Cu3AsSe4 in Pmm2 by PET-MAD-S 1.6 (machine-learned potential) -> energy relative to the I-42m order 53.02 meV/atom
NaZn2AlSe4 in Ama2 by DFT-r2SCAN (remark: doubtful: it includes the strain energy of another functional's geometry) -> energy relative to the I-42m order 57.06 meV/atom
NaLi2AgI4 in I-4 by r²SCAN+D3(BJ)-ATM -> energy relative to the I-42m order -1.578 meV/atom
Ag2CuSbSe4 in Pmm2 by PET-OMAD-S (machine-learned potential) -> energy relative to the I-42m order 59.34 meV/atom
tetragonal Rb2CdPbTe4 in P4/nbm by DFT-HSE06 (remark: doubtful: it includes the strain energy of another functional's geometry) -> energy relative to the I-42m order 3.988 meV/atom
orthorhombic SnCu3O4 in Pmm2 by RPA@r²SCAN (remark: doubtful: it includes the strain energy of another functional's geometry) -> energy relative to the I-42m order 23.35 meV/atom
monoclinic MgGa2SiAs4 in C2 by PET-OMAD-S (machine-learned potential) -> energy relative to the I-42m order 21.51 meV/atom
In4SnSb2Se in C2 by DFT-PBEsol -> energy relative to the I-42m order 8.626 meV/atom
orthorhombic ordered Mg0.25Cd0.75Te in Pmm2 by DFT-HSE06 -> energy relative to the I-42m order -0.138 meV/atom
triclinic BeZnPb2As4 in P1 by DFT-HSE06 (remark: doubtful: it includes the strain energy of another functional's geometry) -> energy relative to the I-42m order 18.43 meV/atom
monoclinic ordered HgSe0.5Te0.5 in C2 by Stillinger-Weber (force field) -> energy relative to the I-42m order -0.167 meV/atom
orthorhombic MgGa2SnN4 in Amm2 by DFT-PBEsol -> energy relative to the I-42m order 60.31 meV/atom
orthorhombic In2CuMnS4 in Pmm2 by OFR2 (remark: doubtful: it includes the strain energy of another functional's geometry) -> energy relative to the I-42m order 6.269 meV/atom
monoclinic BaAg2SnSe4 in P2 by MACE-MPA-0 (machine-learned potential) (remark: doubtful: the cells may differ in a second way, such as a distortion that only some of them made, so their differences needn't come from the stated change) -> energy relative to the I-42m order 77.88 meV/atom
orthorhombic Ga4GeSb2Te in Fmm2, atomic ordering with Fmm2 symmetry by optB88-vdW (remark: doubtful: it includes the strain energy of another functional's geometry) -> energy relative to the I-42m order 8.477 meV/atom
Mg2AgAlS4 in I-4 by TPSS (remark: doubtful: it includes the strain energy of another functional's geometry) -> energy relative to the I-42m order 14.31 meV/atom
monoclinic Cu2HgGeTe4 in C2 by DFT-HSE06 (remark: doubtful: it includes the strain energy of another functional's geometry) -> energy relative to the I-42m order 15.61 meV/atom
orthorhombic MnFe3N4 in Pmm2 by DFT-r2SCAN -> energy relative to the I-42m order 2.096 meV/atom
MgGa2GeN4 in Pmm2 by MACE-MPA-0+D3(BJ) (machine-learned potential) -> energy relative to the I-42m order 64.13 meV/atom
orthorhombic Cu2ZnZrSe4 in Ama2 by DFT-r2SCAN -> energy relative to the I-42m order -8.797 meV/atom
orthorhombic Cu2CdHfSe4 in Ama2 by DFT-PBEsol -> energy relative to the I-42m order 64.35 meV/atom
Cu2CdSnTe4 in I-4 by DFT (LDA) (remark: doubtful: it includes the strain energy of another functional's geometry) -> energy relative to the I-42m order 2.009 meV/atom
tetragonal LiZn2ScO4 in I-4 by AM05 (remark: doubtful: it includes the strain energy of another functional's geometry) -> energy relative to the I-42m order -1.426 meV/atom
orthorhombic Li2HgBr4 in Ama2 by DFT-r2SCAN -> energy relative to the I-42m order 12.09 meV/atom